Simulation summary

- Re2Zr3Si3C (P6_3/mcm): r2SCAN heat of formation -0.71 eV per atom
- GaFe (P4/mmm): r2SCAN heat of formation -0.10 eV per atom